DFT results

Q: What does DFT-r2SCAN give for the SrPt2S4 (010) surface (space group P21/m) (terminated by a half-occupied layer of PtS2, with SrPtS2, PtS2 and SrPtS2 beneath, from the bulk band edges)?
A: The ionization potential is 5.9 eV.

Task: estimate the DFT-HSE06 result for the Cs2KRh(CN)6 (001) surface (space group P21/c) (N-terminated, with a half-occupied layer of Cs and C beneath, from the bulk band edges).
Answer: ionization potential 7.6 eV

Q: What does DFT-HSE06 give for the gamma-LiIO3 (110) surface (LiO-terminated, with Li beneath, from the bulk band edges)?
A: The ionization potential is 7.8 eV.

Q: What does DFT-HSE06 give for the SrIn2Se4 (001) surface (space group Fddd) (terminated by a half-occupied layer of Se, with In, In, 4 Se, In, In, 2 Se, 2 Sr, 2 Se, In, In, 4 Se, In, In, 2 Se and 2 Sr beneath, from the bulk band edges)?
A: The ionization potential is 6.8 eV.

Q: What does DFT-r2SCAN give for the CuNbO3 (110) surface (space group C2/m) (O-terminated, with O and Cu beneath, from the bulk band edges)?
A: The ionization potential is 5.8 eV.

Task: estimate the DFT-r2SCAN result for the (011) surface of Ba6Mg7F26 (space group Immm) (ending in 2 F (out of BaF2) over 2 Mg, from the bulk band edges).
Answer: ionization potential 8.6 eV

Task: estimate the DFT-HSE06 result for the (001) surface of Sr2TmSbO6 (space group P21/c) (ending in O over 2 Sr, from the bulk band edges) (remark: 4f levels left out).
Answer: ionization potential 5.3 eV

Q: What does r²SCAN+U give for the perovskite TmVO3 (121) surface (terminated by 2 O, with 2 O and O beneath, from the bulk band edges) (remark: 4f levels left out)?
A: The ionization potential is 4.8 eV.

Task: estimate the DFT-HSE06 result for the C6H2Cl3OTl (10-1) surface (space group C2/c) (H-terminated, with Cl beneath, from the bulk band edges).
Answer: ionization potential 5.5 eV

Task: estimate the DFT-HSE06 result for the PbCl2-type BaBrCl (101) surface (space group Pnma) (Br-terminated, with Ba beneath, from the bulk band edges).
Answer: ionization potential 7.7 eV

Task: estimate the DFT-HSE06 result for the Ag2Ga2Te3S (001) surface (space group C2) (Te-terminated, with Ga beneath, from the bulk band edges).
Answer: ionization potential 5.7 eV

Q: What does DFT-r2SCAN give for the YCuSe2 (001) surface (space group C2/m) (Se-terminated, with Y beneath, from the bulk band edges)?
A: The ionization potential is 4.6 eV.

Q: What does DFT-HSE06 give for the monazite-type BiAsO4 (001) surface (O-terminated, with 2 O beneath, from the bulk band edges)?
A: The ionization potential is 8.8 eV.

Task: estimate the DFT-r2SCAN result for the β-BeO (100) surface (BeO-terminated, with BeO beneath, from the bulk band edges).
Answer: ionization potential 7.5 eV

Q: What does DFT-r2SCAN give for the Na3NiH5 (111) surface (space group Cmcm) (Na-terminated, with Na and 2 H beneath, from the bulk band edges)?
A: The ionization potential is 2.5 eV.

Task: estimate the DFT-HSE06 result for the (110) surface of CaNb2O4 (space group Pbcm) (ending in 2 Nb over 4 O and Ca, from the bulk band edges).
Answer: ionization potential 3.9 eV